According to PBEsol, tetragonal TiAu4 (No. 139) has a cell volume per atom of 18 Å^3/atom.

At the optB86b-vdW level, cubic OsIr7 (No. 225) shows a cell volume per atom of 14 Å^3/atom.

According to PET-OMat-S (machine-learned potential), tetragonal NiCu2 (No. 139) has a cell volume per atom of 11 Å^3/atom.

According to r2SCAN, tetragonal Sc3HgGa2 (No. 123) has a cell volume per atom of 20 Å^3/atom.